Computed values

We ran DFT-r2SCAN on an O atom (bonded to 1 Ga and 3 Zn; 3.48 Å from the defect) at an O vacancy holding one H (charge +1; as H on metal; the missing O was bonded to 3 In and 1 Zn; nearest metals Zn at 2.1 Å, In at 2.1 Å, In at 2.6 Å, In at 2.8 Å and Ga at 3.0 Å) in am-InGaZnO4 (remark: such values missed their lab check; a learned potential made the glass; the structure isn't a minimum in HSE06) and found that its quadrupole coupling C_Q of ¹⁷O is 2.68 MHz and its field-gradient asymmetry η is 0.52.
We ran LAK on r²SCAN geometries on an O atom (bonded to 2 In and 2 Zn; 3.17 Å from the defect) at an O vacancy (charge 0; the missing O was bonded to 2 In and 2 Zn; nearest metals Zn at 1.7 Å, In at 1.8 Å, In at 2.5 Å, Zn at 2.6 Å and Zn at 3.5 Å) in amorphous In-Ga-Zn oxide (In:Ga:Zn = 1:1:2) (remark: such values missed their lab check; a learned potential made the glass; the sign means little, as η is near 1) and found that its quadrupole coupling C_Q of ¹⁷O is -0.90 MHz.
When an O atom (bonded to 1 In, 1 Ga and 1 Zn; 2.96 Å from the defect) at an O vacancy (charge 0; the missing O was bonded to 1 In, 1 Ga and 1 Zn; nearest metals Zn at 1.5 Å, Ga at 1.7 Å, In at 2.1 Å, Ga at 2.9 Å and Zn at 3.5 Å) in a-InGaZnO (In:Ga:Zn = 2:1:1) is calculated with LAK on r²SCAN geometries (remark: such values missed their lab check; a learned potential made the glass), the quadrupole coupling C_Q of ¹⁷O is 3.83 MHz.
When an O atom (bonded to 1 In, 2 Ga and 1 Zn; to 2 Ga and 1 Zn without the defect; 2.87 Å from the defect) at an O vacancy holding one H (charge -1; as H on metal; the missing O was bonded to 3 In and 1 Ga; nearest metals Ga at 1.6 Å, In at 2.2 Å, In at 2.4 Å, In at 2.5 Å and Ga at 3.4 Å) in a-InGaZnO (In:Ga:Zn = 2:1:2) is calculated with DFT-r2SCAN (remark: such values missed their lab check; a learned potential made the glass; it may ionize in a larger cell; metals trap two of the electrons, and in HSE06 such forms are almost never as stable as charge +1; includes a lasting rearrangement of the glass), the quadrupole coupling C_Q of ¹⁷O is 3.69 MHz and the field-gradient asymmetry η is 0.64.